Simulation summary

We ran r2SCAN+rVV10 on the reaction Si-H + CH3OH → Si-OCH3 + H2 of one molecule with one Si-H bond in hydrogenated amorphous silicon carbonitride (SiCN:H) with 39% H (modelled as Si36N22C28H54) (at one 1.49 Å bond picked for a low transition state, with the attacked Si bonded to 1 H, 2 N and 1 C, and the leaving H to 1 Si, in the product) (remark: the glass is a bond-switching model) and found that its Bader charge on the attacked Si atom is 3.02 e and its AIM charge on the oxygen atom from the reactant molecule is -1.41 e.
When the reaction Si-CH3 + CH3OH → Si-OCH3 + CH4 of one molecule with one Si-CH3 bond in OSG (SiCOH) with two methyl groups per three Si atoms (modeled as Si₂₇C₁₈O₄₅H₅₄) (molecule-free starting structure, one bond selected as typical: 1.85 Å long, 3 O and 1 C on the Si to be attacked, 3 H and 1 Si on the outgoing C, whose other bonds lie at 111°, 111° and 111° to it) is calculated with r2SCAN+rVV10 (remark: the glass is a bond-switching model), the Bader charge on the attacked Si atom is 3.16 e and the QTAIM charge of the leaving C atom is -0.72 e.
We ran r2SCAN+rVV10 on the reaction Si-O + HBr → Si-Br + H-O of one molecule with one Si-O bond in SiO₂ glass (at the saddle point for breaking a typical 1.6 Å bond between the Si under attack (4 O neighbors) and the leaving O (2 Si neighbors, bond angle 165°)) (remark: a learned potential made the glass; the attacked bond doesn't fully break) and found that its Bader charge on the attacked Si atom is 3.17 e, its QTAIM charge of the leaving O atom is -1.52 e, its AIM charge on the bromine atom from the reactant molecule is -0.70 e and its AIM charge on the hydrogen atom being transferred is 0.68 e.